DFT results

Crystal & System & Theory & Remark & Result \\
\hline
reaction Al(CH3CH(CH2)CH3)2(hfac)* → Al(CH3CH(CH2)CH3)(hfac)* + CH3CH(CH2)CH3* on Al/Cu-terminated θ-CuAl2(101) & hfac: hexafluoroacetylacetonate & harmonic transition-state theory on optB88-vdW//rev-vdW-DF2 & the same calculation in rev-vdW-DF2 missed its lab check on barriers; the surface itself rearranges; the barrier may be far too high, as the top wasn't joined to the reactant; no saddle, as the path falls straight to the products; further bonds break past the saddle & log10 of the rate constant of the forward reaction in s⁻¹ at 200 °C 9.1; log10 of the rate constant of the forward reaction in s⁻¹ at 300 °C 9.8; log10 of the rate constant of the forward reaction in s⁻¹ at 400 °C 10.2 \\
initially bare (110)-oriented rutile GeO$_2$ after replacement of 1.9 × 10¹⁴ O atoms/cm² with 2 F per atom removed & cell area 1.07 nm² & r2SCAN+rVV10 & sensitive to the slab's thickness & vacuum level shift relative to the unmodified surface, referenced to the electrostatic potential deep in the slab 0.50 eV \\